First-principles data

At the r²SCAN with HSE06's shift level, non-crystalline arsenic-selenium-sulfur (36 at.% As, 31 at.% Se and 33 at.% S) (remark: a learned potential made the glass; this method failed a lab check: Tauc gap, between like materials) shows a computed optical band gap E_g from the Tauc plot of 1.801 eV. At the r²SCAN with HSE06's shift level, amorphous Si84Mg16 oxide (remark: a learned potential made the glass) shows a computed optical band gap E_g from the Tauc plot of 6.941 eV and a n (λ = 633 nm) of 1.488. According to r²SCAN with HSE06's shift, non-crystalline Ta19.3Hf10.8O69.9 (remark: a learned potential made the glass) has a computed optical band gap E_g from the Tauc plot of 4.785 eV and a n (λ = 633 nm) of 2.056. According to r²SCAN with HSE06's shift, non-crystalline Si29.8Sr5.3O64.9 (remark: a learned potential made the glass) has a computed optical band gap E_g from the Tauc plot of 6.894 eV and a n (λ = 633 nm) of 1.528. According to r²SCAN with HSE06's shift, amorphous Hf86Zr14 oxynitride with 20% N (remark: a learned potential made the glass) has a computed optical band gap E_g from the Tauc plot of 3.681 eV and a n (λ = 633 nm) of 2.267. According to r²SCAN with HSE06's shift, non-crystalline Hf10.4Zr8.7Ti8Al7.6O65.4 (remark: a learned potential made the glass) has a computed optical band gap E_g from the Tauc plot of 4.424 eV and a n (λ = 633 nm) of 2.116. At the r²SCAN with HSE06's shift level, non-crystalline Hf18.4Al12.8Si4.3O64.5 (remark: a learned potential made the glass) shows a computed optical band gap E_g from the Tauc plot of 5.775 eV and a n (λ = 633 nm) of 1.891. According to r²SCAN with HSE06's shift, non-crystalline Ta20.9Si9O70.1 (remark: a learned potential made the glass) has a computed optical band gap E_g from the Tauc plot of 4.929 eV and a n (λ = 633 nm) of 1.929. At the r²SCAN with HSE06's shift level, amorphous Ta69Si23Al8 oxide (remark: a learned potential made the glass) shows a computed optical band gap E_g from the Tauc plot of 4.847 eV and a n (λ = 633 nm) of 1.903. At the r²SCAN with HSE06's shift level, non-crystalline germanium-arsenic-antimony-selenium (6 at.% Ge, 6 at.% As, 13 at.% Sb and 75 at.% Se) (remark: a learned potential made the glass; this method failed a lab check: Tauc gap, between like materials) shows a computed optical band gap E_g from the Tauc plot of 1.382 eV. According to r²SCAN with HSE06's shift, non-crystalline B29.4Mg13.2O57.4 (remark: a learned potential made the glass) has a computed optical band gap E_g from the Tauc plot of 6.899 eV and a n (λ = 633 nm) of 1.555. According to r²SCAN with HSE06's shift, non-crystalline Zr21.9Mg17.2O60.9 (remark: a learned potential made the glass) has a computed optical band gap E_g from the Tauc plot of 5.368 eV and a n (λ = 633 nm) of 2.000.